First-principles data

HSE06 run on HfTa3C2N2 (P3m1) finished: computed Eg = 0.0 eV
HSE06 run on Pt3Se4Te2 (P-3m1) finished: computed Eg = 0.0 eV
BLYP run on intermetallic MgScPdSn (F-43m) finished: computed Eg = 0.0 eV
r²SCAN+SOC run on intermetallic Ti4IrZn3 (P4/mmm) finished: computed Eg = 0.0 eV
DD-r²SCANH run on HfSeH2 (R-3m), -2% biaxial strain in the (0001) plane finished: computed Eg = 1.2 eV
HSE06 run on AgScSSe (Cm), -3% (010) biaxial strain, out-of-plane dimension fixed finished: computed Eg = 1.4 eV
HSE06 run on LaLu3O6 (Pmn21), +2% biaxial strain in the (100) plane, other dimensions held finished: computed Eg = 3.9 eV
PBEsol run on BiSnInAu2Sb (P-4m2) finished: computed Eg = 0.0 eV